First-principles data

Calculations on SbSc8Te3 (space group Pm, no. 6) with DFT (r2SCAN) yield a net moment of 0.08 μB per atom.
Calculations on IrPd3Ge2 (space group Ibam) with DFT (r2SCAN) yield a states at the Fermi level of 0.35 per eV per atom.
Calculations on AgF12Rh2 (space group P-1, no. 2) with r²SCAN+rVV10 yield an elastic constant (C44) of 13.6 GPa, an elastic constant (C55) of 13.3 GPa, an elastic constant (C66) of 9.2 GPa, an elastic constant (C14) of -2.1 GPa, an elastic constant (C15) of 0.3 GPa and an elastic constant (C16) of 1.6 GPa.
Calculations on CoCrFe14 (space group Cmmm, no. 65) with DFT (r2SCAN) yield an energy of formation of -0.01 eV per atom.